Computed values

Q: What does r2SCAN+rVV10 give for PbCl2 in P-62m?
A: The net magnetization is 0.00 Bohr magnetons per atom.

Q: What does PBEsol give for trigonal DyGeBO₅ in P3₁ (remark: 4f moments left out)?
A: The net magnetization is 0.00 Bohr magnetons per atom.